{"formula": "SrCa2Te3 (strontium calcium telluride)", "sg": "P-3m1, #164", "xc": "HSE06", "calculated minimum vertical band gap [eV]": 3.366}